{"formula": "Co3Pt5", "sg": "P4/mmm", "xc": "PBEsol+DMFT", "largest paramagnetic-state d-shell local moment at long times [μB]": 1.317, "highest instantaneous on-site magnetic moment of the d electrons [μB]": 1.809, "ratio of the quasiparticle effective mass to the band mass": 2.554}
{"formula": "NiTiO3", "sg": "R32", "case": "R32 order with 75% unlike pairs", "xc": "PET-OMat-S (machine-learned potential)", "total energy minus that of the R-3 configuration in which 25% of pairs are unlike [meV/atom]": 45.36}
{"formula": "InSe", "sg": "C2/m", "xc": "rVV10", "remark": "doubtful: it relaxed to a cell whose proportions differ from the given one's by over 8%", "volume per atom [Å³/atom]": 28.0}
{"formula": "C20H17N3O3", "sg": "P1", "case": "pressurized to 2 GPa", "xc": "TPSS", "remark": "doubtful", "CBM effective mass [m_0]": 4.35}